Computed values

Crystal, Space group, Method, Calculated band-gap energy [eV], measured
Pb2TiO(SeO3)2ClF, P21, HSE06, 3.69, band gap = 3.34 eV (monoclinic)
BeZnGe2As4, "I-4, #82", DD-RSH-CAM with spin-orbit coupling, 1.22, -
Mo4Co2C, Fd-3m, r²SCAN, 0.00, -
RbBSe3, "P2_1/c, #14", HSE06, 2.53, -
Ba6Y2Al4O15, P2/c, G0W0 with spin-orbit coupling, 6.34, -
beta-Ga2Se3, -, HSE06, 2.11, "band gap = 1.98 eV (β, 300 K, indirect, optical absorption)"
K4OBr2, I4/mmm, r2SCAN+rVV10, 1.31, -
CaSiAs2, "I-42d, #122", HSE06, 1.54, -
Ca3Hf2O7, Ccce, r²SCAN, 4.68, -
dolomite-type SrSn(BO3)2, "R-3, #148", DD-r2SCANH with spin-orbit coupling, 7.73, -
LiBeP, "P4/nmm, #129", HSE06, 1.76, -
BeCdSi2P4, "I-42m, #121", r²SCAN, 1.03, -
orthorhombic SiAs2, -, HSE06, 1.50, -
Pb2HfTiO6, I4mm, HSE06, 3.43, -
BiInTe, R-3m, HSE06, 0.00, -
YNi5, "P6/mmm, #191", r²SCAN, 0.00, "band gap = 0 eV (Haucke compound, a metal, no gap)"